First-principles data

HfPd (Pmma); PBEsol+DMFT; maximum long-time d-shell magnetic moment in the paramagnetic phase: 0.007 μB; instantaneous d-shell moment (maximum over sites): 0.830 μB; mass enhancement factor: 1.009
TiAlO3 (R-3), under biaxial strain of +1% in the (0001) plane, other dimensions fixed; PBEsol+DMFT; maximum long-time d-shell magnetic moment in the paramagnetic phase: 0.652 μB; instantaneous d-shell moment (maximum over sites): 1.357 μB; mass enhancement factor: 2.277
MoIrNiZn (I-4m2); PBEsol+DMFT; maximum long-time d-shell magnetic moment in the paramagnetic phase: 0.248 μB; instantaneous d-shell moment (maximum over sites): 1.761 μB; mass enhancement factor: 1.317
ScCoMnGe2 (F222); PBEsol+DMFT; maximum long-time d-shell magnetic moment in the paramagnetic phase: 2.768 μB; instantaneous d-shell moment (maximum over sites): 3.097 μB
L12 FePd3, at 10 gigapascals; PBEsol+DMFT; maximum long-time d-shell magnetic moment in the paramagnetic phase: 2.957 μB; instantaneous d-shell moment (maximum over sites): 3.073 μB
LiNi2P2 (I4/mmm); PBEsol+DMFT; maximum long-time d-shell magnetic moment in the paramagnetic phase: 0.058 μB; instantaneous d-shell moment (maximum over sites): 0.990 μB; mass enhancement factor: 1.221
VPd3 (Pm-3m), +2.25% uniaxial strain along [111]; PBEsol+DMFT (remark: not the ground state); maximum long-time d-shell magnetic moment in the paramagnetic phase: 1.773 μB; instantaneous d-shell moment (maximum over sites): 2.464 μB; mass enhancement factor: 2.635
Zr2RuVN4 (P3m1); PBEsol+DMFT; maximum long-time d-shell magnetic moment in the paramagnetic phase: 0.204 μB; instantaneous d-shell moment (maximum over sites): 1.700 μB; mass enhancement factor: 1.159
NbCo4Ga (F-43m); PBEsol+DMFT; maximum long-time d-shell magnetic moment in the paramagnetic phase: 0.252 μB; instantaneous d-shell moment (maximum over sites): 1.738 μB; mass enhancement factor: 1.473
MnInCd (Pmmm); PBEsol+DMFT; maximum long-time d-shell magnetic moment in the paramagnetic phase: 3.058 μB; instantaneous d-shell moment (maximum over sites): 3.292 μB
HfTi2Pt9 (P-3m1); PBEsol+DMFT; maximum long-time d-shell magnetic moment in the paramagnetic phase: 0.127 μB; instantaneous d-shell moment (maximum over sites): 1.553 μB; mass enhancement factor: 1.101
SrRhIrGe2 (I-4m2); PBEsol+DMFT; maximum long-time d-shell magnetic moment in the paramagnetic phase: 0.000 μB; instantaneous d-shell moment (maximum over sites): 1.150 μB; mass enhancement factor: 1.022
TiZn3 (P6_3/mmc); PBEsol+DMFT; maximum long-time d-shell magnetic moment in the paramagnetic phase: 0.230 μB; instantaneous d-shell moment (maximum over sites): 1.810 μB; mass enhancement factor: 1.209
RhPt (P4/nmm); PBEsol+DMFT; maximum long-time d-shell magnetic moment in the paramagnetic phase: 0.193 μB; instantaneous d-shell moment (maximum over sites): 1.311 μB; mass enhancement factor: 1.161
MnGa2Al6 (P-62m); PBEsol+DMFT; maximum long-time d-shell magnetic moment in the paramagnetic phase: 0.272 μB; instantaneous d-shell moment (maximum over sites): 1.846 μB; mass enhancement factor: 1.135
MgV2S6 (C2/m); PBEsol+DMFT; maximum long-time d-shell magnetic moment in the paramagnetic phase: 0.000 μB; instantaneous d-shell moment (maximum over sites): 1.708 μB
dimolybdenum boride (P-31m); PBEsol+DMFT; maximum long-time d-shell magnetic moment in the paramagnetic phase: 0.054 μB; instantaneous d-shell moment (maximum over sites): 1.741 μB; mass enhancement factor: 1.109
CaCrMnP2 (I-4m2); PBEsol+DMFT; maximum long-time d-shell magnetic moment in the paramagnetic phase: 1.553 μB; instantaneous d-shell moment (maximum over sites): 2.369 μB; mass enhancement factor: 3.044
manganese diantimonide (I4/mcm); PBEsol+DMFT; maximum long-time d-shell magnetic moment in the paramagnetic phase: 3.217 μB; instantaneous d-shell moment (maximum over sites): 3.444 μB
HfRhPtPd (Pmmm); PBEsol+DMFT; maximum long-time d-shell magnetic moment in the paramagnetic phase: 0.127 μB; instantaneous d-shell moment (maximum over sites): 1.203 μB; mass enhancement factor: 1.085
VGa (Cmcm), with the lattice vectors of TaGa; PBEsol+DMFT; maximum long-time d-shell magnetic moment in the paramagnetic phase: 0.485 μB; instantaneous d-shell moment (maximum over sites): 2.091 μB; mass enhancement factor: 1.600
LaCoZn (P-6m2); PBEsol+DMFT; maximum long-time d-shell magnetic moment in the paramagnetic phase: 0.381 μB; instantaneous d-shell moment (maximum over sites): 1.458 μB; mass enhancement factor: 1.428
Mo2AlC (R-3m), with the lattice vectors of Ti2AlC; PBEsol+DMFT; maximum long-time d-shell magnetic moment in the paramagnetic phase: 0.190 μB; instantaneous d-shell moment (maximum over sites): 1.754 μB; mass enhancement factor: 1.125
Mn5Ga (Cmmm); PBEsol+DMFT; maximum long-time d-shell magnetic moment in the paramagnetic phase: 2.765 μB; instantaneous d-shell moment (maximum over sites): 3.115 μB